First-principles data

- MoOCl4 adsorbed on Si-terminated tetragonal MoSi2(112) precovered with 12.1 O per nm², 1.24 nm² cell: r2SCAN+rVV10//rev-vdW-DF2 (remark: the same calculation in rev-vdW-DF2 missed its lab check on clean surfaces; the surface itself rearranges; an adsorbed state may be short-lived; it may split as it lands; the layer has a lower arrangement that the search missed; may include a further rebuilding of the surface; it binds differently on the clean surface) change in E_ads with respect to the pristine surface (positive = less strongly bound) 0.90 eV